First-principles data

[GGA-PBEsol] BaGa [R-3m, no. 166]: volume = 37 Å³ per atom
[GGA-PBEsol] BeHgZnS3 [P3m1, no. 156]: energy of formation = -0.6 eV per atom
[GGA-PBEsol] Mg4Nb2O9 [P63/m, no. 176]: shear modulus (Hill average) = 65.16 GPa, Young's modulus (Hill average) = 166.9 GPa, elastic constant C11 = 269.7 GPa, elastic constant C12 = 116.2 GPa, elastic constant C13 = 59.48 GPa
[PET-MAD-S 1.6 (machine-learned potential)] BaAg2TiF8 [P2/m, no. 10], biaxially strained by -1.5% in the (100) plane: volume = 16 Å³ per atom